Compound; Case; Functional; Minimum adsorbate–surface H–Mo distance [Å]
H* on Mo(321) with 6.3 pre-adsorbed Br* per nm²; periodic surface cell of 1.11 square nanometres; rev-vdW-DF2; 1.94